[r2SCAN] RuReO6 in R-3: volume = 12.4 Å³ per atom
[r2SCAN+rVV10] CoGeNS2 in Pc (remark: the magnetic order is undecided): largest atomic moment = 0.15 μB, magnetisation = 0.00 T, size of the spin polarisation at Fermi level = 23 %, lead of parallel spins over the best other order = 0.0 meV per magnetic atom
[r2SCAN+DMFT at 600 K with a fixed double counting] NiPd6Hg5 in P4/mmm, double counting: fixed, bands: r2scan, kelvin: 600: magnetic ions' share of the states at the poorer edge of the gap by DMFT, taken as 0 if there is no gap or a wide band sets it = 0.00 %
[r2SCAN] Hf2Si in Pnma, (012) surface: work function = 3.63 eV
[r2SCAN] TcAs4(101) surface in C2/c: surface energy = 0.85 J/m²
[r2SCAN] Sc2MnAlB2 in Cm: shear modulus = 66 GPa, Young's modulus = 161 GPa
[r2SCAN] BaCaSi(201) surface in Pnma: surface energy = 0.65 J/m²
[r2SCAN] Sc2Fe3Co in P63/mmc: density = 6.02 g/cm³, energy above competing phases = 22 meV/atom, cohesive energy = 4.69 eV/atom, states at Fermi level = 0.37 per eV per atom